At the DFT-r2SCAN level, Ti at the Σ5 (210)[001] symmetric tilt grain boundary in fcc Ir (substituting for Ir 1.8 Å from the boundary plane, one solute atom per 0.83 nm²) (remark: this method missed its lab check) shows a solute segregation energy, referenced to a substitutional site in bulk Ir (negative values favour segregation) of 0.04 eV.